- cubic Ag3CuSr4Ba4Sb4 (P-43m): HSE median energy of the optical transitions 1.135 eV
- cubic Hg3BeS4 (P-43m): sX-LDA median energy of the optical transitions 5.145 eV
- tetragonal TiAg4Te4 (I-42m): HSE median energy of the optical transitions 4.145 eV
- AgZnGaS3 (P1): r²SCAN median energy of the optical transitions 6.337 eV
- monoclinic ordered SnSe0.25S0.75 (Cm): r2SCAN+rVV10 median energy of the optical transitions 3.065 eV, energy of mixing from SnSe and SnS in the Cmcm structure 1.065 meV/atom
- tetragonal BaGeN2 (I-42d): TASK median energy of the optical transitions 8.193 eV
- monoclinic Ba2GeAs2 (P2_1/c): HSE median energy of the optical transitions 3.674 eV
- zinc-blende BP (F-43m): r2SCANh median energy of the optical transitions 6.931 eV
- orthorhombic BiLaO2IBr (Imm2): GW (G₀W₀@r2SCAN) median energy of the optical transitions 7.445 eV
- tetragonal ordered Sn0.125Ge0.25Si0.625 (I-42m): HSE median energy of the optical transitions 4.398 eV
- orthorhombic strontium tin oxide (SrSnO3) (Imma): GGA-PBEsol median energy of the optical transitions 8.291 eV
- LaLuW3O12 (Cc): GGA-PBEsol median energy of the optical transitions 7.656 eV, energy of mixing from La2W3O12 and Lu2W3O12 in the C2/c structure 8.797 meV/atom
- tetragonal perovskite TiSnO3: r²SCAN median energy of the optical transitions 6.213 eV
- cubic calcium fluoride hydride (CaHF) (F-43m): r2SCAN0 median energy of the optical transitions 11.65 eV
- monoclinic ordered Hf0.25Zr0.75O2 (Pm): HSE median energy of the optical transitions 9.603 eV
- rhombohedral CuInLaTlCl6 (R3): HSE median energy of the optical transitions 7.772 eV
- delafossite silver aluminum oxide (R-3m): r²SCAN median energy of the optical transitions 5.370 eV
- orthorhombic sodium bisulfide (NaHS) (Pmc2_1): GGA-PBEsol median energy of the optical transitions 7.447 eV
- orthorhombic CrInScO6 (Fmm2): DD-r2SCANH median energy of the optical transitions 7.402 eV
- trigonal Bi2SrO6 (P-31m): r²SCAN median energy of the optical transitions 7.604 eV
- monoclinic AgLa3O6 (P2/m): SCAN+rVV10 median energy of the optical transitions 6.938 eV
- orthorhombic WSSe (Pnnm): rev-vdW-DF2 median energy of the optical transitions 4.149 eV
- Cu2AlGaBr8 (C2): GW (G₀W₀@HSE06) median energy of the optical transitions 10.16 eV
- orthorhombic ordered In1.5Ga0.5ScP3 (C222): HSE median energy of the optical transitions 4.718 eV
- monoclinic BeCd5S3Te3 (Cm): GGA-PBEsol median energy of the optical transitions 4.531 eV
- triclinic BiScO3 (P-1): GGA-PBEsol median energy of the optical transitions 6.007 eV
- orthorhombic ordered Cu2ZnSi0.5Ge0.5Se4 (Amm2): HSE median energy of the optical transitions 5.641 eV
- monoclinic AlNa2BS4 (C2): r²SCAN median energy of the optical transitions 7.194 eV
- orthorhombic Mo2Pb3CaO10 (Pmm2): rev-vdW-DF2 median energy of the optical transitions 5.907 eV
- Cd8SeTe7 (Pmm2): HSE median energy of the optical transitions 5.102 eV
- rhombohedral WTl3O3F3 (R3): r2SCANh median energy of the optical transitions 7.702 eV
- 2H-carborundum, oxygen replacing carbon (O_C), on 1 of 18 sublattice sites: HLE16 median energy of the optical transitions 7.021 eV